Computed values

the gas-phase ion-pair formation e⁻ + SiF3(OCH2CF3) → SiF2(OCH2CF3)⁺ (rearranged) + F⁻ + e⁻ by ωB97M-V//ωB97X-D3(BJ) (remark: not checked against measurements) → 0 K thermochemical threshold energy 10.13 eV
the gas-phase dissociation HfOF2⁺ → HfF2 + O⁺ by ωB97M-V//ωB97X-D3(BJ) (remark: not checked against measurements; the spin-orbit correction may lower a closed shell slightly too much) → reaction energy for dissociation at 0 K 10.33 eV
aqueous half-reaction [RuF2(H2O)4]²⁺ + e⁻ ⇌ [RuF2(H2O)4]⁺ by PBE0-D3(BJ)/SMD//B3LYP-D4 with no outer waters and a literature proton hydration energy (remark: the same calculation in ωB97M-V/SMD missed its lab check; the method's mean absolute error on like measurements is 0.38 V) → E⁰ vs. standard hydrogen electrode 1.53 V
gas-phase reaction Ir(MeCp)(cod) + H2 → IrH(cod) + MeCpH, cod: 1,5-cyclooctadiene by ωB97M(2)//PBE0-D3(BJ) (remark: not checked against measurements) → ΔrH(298 K) 268.9 kJ mol⁻¹
an O vacancy in amorphous InGaZnO4 of low density (5.53 g/cm³), 168-atom sample no. 2 by r2SCAN + transition-state theory (remark: a learned potential made the glass; not checked against measurements) → log10 of the effective defect diffusivity in cm²/s at 100 °C, Fermi level at the conduction band minimum, including trapping at charge 0 -26.4, log10 of the effective defect diffusivity in cm²/s at 200 °C, Fermi level at the conduction band minimum, including trapping at charge 0 -21.4, log10 of the effective defect diffusivity in cm²/s at 300 °C, Fermi level at the conduction band minimum, including trapping at charge 0 -18.2, log10 of the effective defect diffusivity in cm²/s at 400 °C, Fermi level at the conduction band minimum, including trapping at charge 0 -15.9
bare Ru(0001) slab, I atom (bonded to 3 Ru of the surface; one of 2 alike) of reacted SiH2I2 (split into Si (on Ru), 2 × H (on Ru) and 2 × I (on Ru)), at a coverage of 0.99/nm² by r2SCAN+rVV10 (remark: other products may be lower) → shortest I–Ru_surf bond distance 2.72 angstrom, I-Ru bond length to surface (max) 2.74 angstrom, z − z(top heavy atom of the adsorbate-free surface) 2.2 angstrom
titanium (Ti) [P63/mmc, no. 194], Zr substituting for Ti at the I2 intrinsic stacking fault on (0001) by RPBE on r2SCAN geometries (remark: not checked against measurements) → E_seg at the site nearest the fault plane, negative for binding -0.076 eV
amorphous mixed oxide of indium, gallium and zinc in the atomic proportions 2:1:2, Zn atom (bonded to 5 O; to 4 O without the defect; 3.36 Å from the defect) at an O vacancy (charge 0; the missing O was bonded to 1 In, 1 Ga and 1 Zn; nearest metals Ga at 1.5 Å, Zn at 1.6 Å, In at 2.2 Å, Zn at 3.3 Å and Zn at 3.4 Å) by DFT-r2SCAN (remark: not checked against measurements; a learned potential made the glass; with the core hole its sign may differ) → initial-state Zn 1s binding energy relative to the average for zinc in the defect-free film 0.19 eV, defect-induced initial-state shift in the Zn 1s binding energy of the same atom -0.04 eV
gas-phase reaction SnMe(NMe2)3 → SnHMe(NMe2)2 + MeN=CH2 by PBE0-D3(BJ) → modulus of the imaginary harmonic frequency of the transition structure 826 cm-1, breaking C-H bond length in the transition state 1.584 angstrom, breaking Sn-N bond length in the transition state 2.444 angstrom, forming Sn-H bond length in the transition state 1.961 angstrom
amorphous In-Ga-Zn oxide (In:Ga:Zn = 3:1:1), H atom (neighbours In at 1.91 Å (which has 5 O), Ga at 1.95 Å (4 O); nearest O at 1.99 and 2.27 Å) at interstitial H (charge 0; as H on metal; nearest metals In at 1.9 Å, Ga at 2.0 Å, Zn at 2.4 Å, In at 3.5 Å and Zn at 3.6 Å) by DFT-r2SCAN (remark: a learned potential made the glass; the structure isn't a minimum in HSE06; this form is never the stable one in HSE06) → one-third of the trace of the ¹H hyperfine tensor 655 MHz, smallest-magnitude principal value of the ¹H hyperfine tensor 651 MHz, principal value of A(¹H) with the second-largest magnitude 655 MHz, largest-magnitude principal value of the ¹H hyperfine tensor 659 MHz
pristine anatase TiO2(101), surface O atom (bonded to 3 Ti, and to Hf of the adsorbate; 0.5 Å below the adsorbate-free surface's top heavy atom) beside the adsorbed product of the step HfCl4 → HfCl3* + Cl*, at a coverage of 0.86/nm² by r2SCAN ΔSCF on r2SCAN+rVV10 geometries (remark: its lab check passed, but had no case like this; the product may have lower forms) → O 1s XPS binding energy referred to the vacuum level of the surface before adsorption and calibrated to a single measured peak 536.04 eV, O 1s chemical shift referenced to the substrate's own O 1s line 0.46 eV, initial-state component of the O 1s binding energy shift with respect to the substrate line 0.24 eV, final-state term of ΔE_B(O 1s) relative to the substrate peak 0.22 eV
CH2NH* → CH2* + NH* step on the ScSi(010) slab with Sc and Si in its terminating layer (bulk axis order c < a < b) by harmonic transition-state theory on RPBE//rev-vdW-DF2 (remark: the program warned about an electronic state) → log10(k_1/s⁻¹), forward step, T = 200 °C -4.3, log10(k_1/s⁻¹), forward step, T = 300 °C -1.3, log10(k_1/s⁻¹), forward step, T = 400 °C 0.9, log10 of the site-normalized backward rate constant in s⁻¹ at unit coverages, 300 °C 0.1, log10 of the reaction probability per gas-surface collision at 300 °C -8.1